Calculated properties

Q: What does GGA-PBEsol give for ordered Ta0.75Nb0.25C (Cmmm) ((001) in-plane biaxial strain of +2%)?
A: The maximum first-shell Nb–neighbour separation r_max is 2.274 Å and the (001) out-of-plane strain is -1.257 %.

Task: estimate the GGA-PBE result for ordered GaAs0.25Sb0.75 (R3m).
Answer: average volume per atom 28.7 Å^3/atom

Task: estimate the GGA-PBEsol result for gamma-TiH (P42/mmc) ((001) in-plane biaxial strain of +1.2%) (remark: without LO-TO splitting).
Answer: highest optical phonon frequency at Γ 1441 cm-1

Task: estimate the HSE result for PbGeBr6 (P312) (cell parameters taken from PbSnBr6).
Answer: calculated E_gap 2.07 eV

Q: What does SevenNet-0 (machine-learned potential) give for In2HfTaSi2 (P-3m1) (remark: without LO-TO splitting)?
A: The highest optical phonon frequency at Γ is 211 cm-1.

Q: What does SevenNet-0 (machine-learned potential) give for YZnGaO4 (R3m) ((10-10) in-plane biaxial strain of +0.8%)?
A: The average volume per atom is 12.9 Å^3/atom.

Task: estimate the GGA-PBEsol result for NbCo2Pt (P4/mmm) (-2% axial strain in the [110] direction).
Answer: average volume per atom 12.7 Å^3/atom

Task: estimate the GGA-PBEsol result for Hf2TiC2O (I4/mmm).
Answer: heat of formation -1.50 eV atom⁻¹

Q: What does rSCAN give for Hf3W2N5 (R-3m)?
A: The average DOS within approximately ±0.2 eV of the Fermi level is 0.382 states/eV per atom.

Q: What does GGA-PBEsol give for ordered Ge0.5Si0.5O2 (P21) (remark: doubtful)?
A: The mean NN distance is 1.665 Å.

Task: estimate the DFT-LDA result for Pb2ScTaO6 (Pmm2).
Answer: electron effective mass m* 0.32 m₀

Task: estimate the PBE+D3(BJ) result for BiSbTe4 (P-6m2).
Answer: average volume per atom 30.9 Å^3/atom

Q: What does r²SCAN give for ordered GaSe0.25S0.75 (Pm)?
A: The lowest zone-center optical phonon frequency (negative if imaginary) is 69.36 cm-1.

Q: What does SevenNet-0 (machine-learned potential) give for Pb2ZrNbO6 (P4/mmm) (started as P4/mmm)?
A: The average volume per atom is 14.4 Å^3/atom.

Q: What does DFT-LDA give for ZnSiO3 (Ibam) (-0.5% axial strain in the [010] direction)?
A: The hole conductivity effective mass (directional harmonic mean) is 1.624 m₀.

Task: estimate the mBJ result for LuScTa2O8 (P2).
Answer: calculated E_gap 5.38 eV

Task: estimate the GGA-PBE result for ScLaInAlO6 (R3) (remark: doubtful).
Answer: hole conductivity effective mass (directional harmonic mean) 2.065 m₀

Task: estimate the GGA-PBE result for TiRhAl2 (I4/mmm) (cell parameters taken from TiCoAl2).
Answer: calculated E_gap 0.00 eV

Task: estimate the GGA-PBE result for In6Se7 (P21/m) (+2% uniaxial strain along [100], other dimensions held).
Answer: mean NN distance 2.762 Å, d_min(In–first shell) 2.687 Å and maximum first-shell In–neighbour separation r_max 3.522 Å

Task: estimate the GLLB-SC result for Hf2Zr2S7Se (Cm).
Answer: electron effective mass m* 0.37 m₀

Q: What does PET-OMat-S (machine-learned potential) give for Ru2CoNiAl4 (R-3m) (+1.2% uniaxial strain along [0001])?
A: The average volume per atom is 12.8 Å^3/atom.

Task: estimate the PET-MAD-S 1.6 (machine-learned potential) result for AgIn (R-3m) ((0001) in-plane biaxial strain of +3%).
Answer: elastic strain energy 7.126 meV atom⁻¹ and mean in-plane stress (negative in compression) 1.885 GPa

Q: What does PET-MAD-S 1.6 (machine-learned potential) give for InAlPAs (R3m) ((10-10) in-plane biaxial strain of -1%)?
A: The average volume per atom is 24.0 Å^3/atom.

Q: What does PBE+U give for K2CoF4 (Fmmm)?
A: The average volume per atom is 15.9 Å^3/atom.

Task: estimate the GGA-PBEsol result for TiAlN2 (I-42d) (on the lattice of InAlN2).
Answer: mean NN distance 2.006 Å and ⟨d_NN⟩ (Ti site, 4-fold coordination) 2.053 Å

Q: What does MACE-MPA-0 (machine-learned potential) give for GaAlP2 (R3m) (R3m order with 50% unlike pairs)?
A: The relative energy vs. the R3m ordering with 25% heteroatomic pairs is 2.351 meV atom⁻¹.

Q: What does r²SCAN give for purple plague (AuAl2) (+0.5% axial strain in the [111] direction)?
A: The lowest zone-center optical phonon frequency (negative if imaginary) is 228.1 cm-1.

Task: estimate the r2SCAN+D3(BJ) result for ordered NbS0.75Te1.25 (Pm).
Answer: heat of formation -0.77 eV atom⁻¹

Q: What does GGA-PBEsol give for cubic BaZrO3 (Pm-3m) (cell parameters taken from SrZrO3)?
A: The electron effective mass m* is 0.47 m₀.

Task: estimate the GGA-PBE result for CrFeZnTl (P4mm) (remark: not the ground state; doubtful).
Answer: unit cell dimension c 6.057 Å

Task: estimate the DFT-LDA result for RuCoNi2Si8 (P2/m).
Answer: average DOS within approximately ±0.4 eV of the Fermi level 0.257 states/eV per atom, isotropic shear modulus μ (Hill approximation) 64.60 GPa and modulus of elasticity (Hill average) 172.9 GPa

Task: estimate the bond-order (force field) result for ordered CdSe0.75Te0.25 (P3m1) ((0001) in-plane biaxial strain of -1.2%).
Answer: elastic strain energy 2.243 meV atom⁻¹ and mean in-plane stress (negative in compression) -1.050 GPa